## tetragonal LaCu2Zn2 (I4/mmm, #139), Mn on the Cu site, 1/10 substitution
r²SCAN results
unit cell dimension a: 4.193 Å
unit-cell edge length c: 10.42 Å
average distance from the dopant site to its 5 nearest neighbors: 2.583 Å
volumetric strain based on volume per atom: 1.225 %

## AgCu2GaS4 (Pmn21)
r²SCAN results
unit cell dimension a: 7.612 Å
lattice parameter b: 6.409 Å
unit-cell edge length c: 6.317 Å